1. aqueous [Ni(OH)(H2O)5]⁺, octahedral, triplet: B3LYP-D4/C-PCM with no outer waters Ni–O(hydroxo) bond length 1.971 angstrom, d(Ni–OH2) 2.124 angstrom